DFT results

Task: estimate the GGA-PBEsol result for Al3MnSc4 (space group P4/mmm).
Answer: V/N 18.0 Å3/atom

Task: estimate the r²SCAN result for the (100) facet of ZnPdTi2 (space group I4/mmm) (7.7-Å-thick slab).
Answer: vacuum work function 3.92 eV

Task: estimate the HSE result for the (110) facet of Co3MnB2 (space group Fmm2) (5.4-Å-thick slab) (remark: doubtful: it includes the strain energy of another functional's geometry).
Answer: γ_surf 2.14 J m⁻²

Q: What does r²SCAN give for the (010) facet of VMgO3 (space group Cmcm) (20.3-Å-thick slab)?
A: The calculated electronic band gap is 1.46 eV.